Calculated properties

Calculations on KPt2S3 [R-3m] with HSE06 yield a computed electronic band gap of 2.08 eV.